diamond cubic silicon in Fd-3m, Fe-Sn pair (Fe(i)–Sn(Si)), charge +1, spin 3/2, about C2v symmetry, nucleus: Fe with 9 Si at 2.42 to 2.79 Å and 1 Sn at 2.76 Å, part of the defect and with the most spin | HSE06 (remark: transition-metal guests' couplings missed their lab check; the orbital term is left out, and may be large) | isotropic component of the ⁵⁷Fe A tensor -14.3 MHz | iron-57 axial hyperfine constant (A∥ − A_iso)/2 -2.29 MHz
beta-silicon nitride, Fe interstitial, charge 0, spin 1, about S6 symmetry, nucleus: Fe with 6 N at 2.47 to 2.48 Å and 6 Si at 2.77 Å, part of the defect and with the most spin | PBEsol on HSE06 geometries (remark: transition-metal guests' couplings missed their lab check; the orbital term is left out, and may be large) | isotropic component of the ⁵⁷Fe A tensor -49.2 MHz | iron-57 axial hyperfine constant (A∥ − A_iso)/2 -3.13 MHz
wurtzite zinc oxide in P6_3mc, Zn-site Fe, charge +1, spin 5/2, about C3v symmetry, nucleus: Fe with 4 O at 1.89 to 1.90 Å, part of the defect and with the most spin | DD-PBE0 on HSE06 geometries (remark: transition-metal guests' couplings missed their lab check; the orbital term is left out, and may be large) | isotropic component of the ⁵⁷Fe A tensor -18.8 MHz | iron-57 axial hyperfine constant (A∥ − A_iso)/2 0.02 MHz
α-Al2O3 in R-3c, Fe on Al's site, charge +2, spin 3/2, about C3 symmetry, nucleus: Fe with 6 O at 1.80 to 1.91 Å, part of the defect and with the most spin | DD-PBE0 on HSE06 geometries (remark: transition-metal guests' couplings missed their lab check; the orbital term is left out, and may be large) | isotropic component of the ⁵⁷Fe A tensor -14.2 MHz | iron-57 axial hyperfine constant (A∥ − A_iso)/2 0.07 MHz